With PBE, we obtain for tetragonal LaLuAl2O6 (I-42m) (+3.6% strain along the [001] axis, no transverse cell relaxation) (remark: doubtful) a total energy per atom referenced to zero strain of 14.03 meV atom⁻¹. With PET-MAD-S 1.6 (machine-learned potential), we obtain for WC-type TaAs (+3% (0001) biaxial strain) a total energy per atom referenced to zero strain of 23.44 meV atom⁻¹ and a ⟨σ∥⟩ (tension positive) of 7.338 GPa. With PBE, we obtain for orthorhombic ordered SnS1.5Te0.5 (Ima2) ([100], [001] shear strain component = +4.5%) a total energy per atom referenced to zero strain of 2.365 meV atom⁻¹ and a σ_shear of 0.624 GPa. With PET-OMat-S (machine-learned potential), we obtain for stannite Cu2ZnGeTe4 (+0.8% (001) biaxial strain) a total energy per atom referenced to zero strain of 0.687 meV atom⁻¹ and a ⟨σ∥⟩ (tension positive) of 0.479 GPa. Calculations on rhombohedral ordered Sc0.5In0.5N (R-3m) (+4.5% axial strain in the [1-100] direction) with PET-MAD-S 1.6 (machine-learned potential) yield a total energy per atom referenced to zero strain of 22.05 meV atom⁻¹ and a uniaxial normal stress (compression negative) of 12.60 GPa. Calculations on monoclinic La2Y3LuO9 (Cm) (-1% (100) biaxial strain) with SevenNet-0 (machine-learned potential) yield a total energy per atom referenced to zero strain of 2.104 meV atom⁻¹ and a ⟨σ∥⟩ (tension positive) of -2.304 GPa. Calculations on orthorhombic Fe2CoPt (Amm2) (-1.5% axial strain in the [001] direction) with EAM (force field) yield a total energy per atom referenced to zero strain of 0.204 meV atom⁻¹ and a uniaxial normal stress (compression negative) of -0.298 GPa. With PET-OMAD-S+D3(BJ) (machine-learned potential), we obtain for 2H-SnS2 (P-3m1) (-1.6% (0001) biaxial strain) a total energy per atom referenced to zero strain of 4.844 meV atom⁻¹ and a ⟨σ∥⟩ (tension positive) of -2.412 GPa. Calculations on Au2CuSn3 (Cmc21) (-1% biaxial strain in the (001) plane) with PET-OMAD-S (machine-learned potential) yield a total energy per atom referenced to zero strain of 1.781 meV atom⁻¹ and a ⟨σ∥⟩ (tension positive) of -1.363 GPa. With PBE, we obtain for Ba4MgZnAs4 (I222) (-1.5% biaxial strain in the (001) plane) a total energy per atom referenced to zero strain of 3.532 meV atom⁻¹ and a ⟨σ∥⟩ (tension positive) of -1.183 GPa. With PBEsol, we obtain for hexagonal Y2ScAlO6 (P-6m2) (+1% (0001) biaxial strain) a total energy per atom referenced to zero strain of 1.996 meV atom⁻¹ and a ⟨σ∥⟩ (tension positive) of 2.499 GPa. With optB88-vdW, we obtain for Bi2S3 (R-3m) (-1.5% biaxial strain in the (0001) plane) a total energy per atom referenced to zero strain of 3.640 meV atom⁻¹ and a ⟨σ∥⟩ (tension positive) of -1.466 GPa. With PET-OMAD-S (machine-learned potential), we obtain for γ-Si3N4 (Fd-3m) (+1.6% (110) biaxial strain) a total energy per atom referenced to zero strain of 9.814 meV atom⁻¹ and a ⟨σ∥⟩ (tension positive) of 11.46 GPa. With PBEsol, we obtain for Ba2ZrTiO6 (Fm-3m) (+1% uniaxial strain along [001]) a total energy per atom referenced to zero strain of 1.029 meV atom⁻¹ and a uniaxial normal stress (compression negative) of 2.604 GPa. With EAM (force field), we obtain for 2H-Ag (-2.4% (0001) biaxial strain) a total energy per atom referenced to zero strain of 13.55 meV atom⁻¹ and a ⟨σ∥⟩ (tension positive) of -5.662 GPa. Calculations on Sc3InAl2N6 (P4mm) (-0.8% biaxial strain in the (001) plane) with PET-MAD-S 1.6 (machine-learned potential) yield a total energy per atom referenced to zero strain of 1.752 meV atom⁻¹ and a ⟨σ∥⟩ (tension positive) of -3.367 GPa.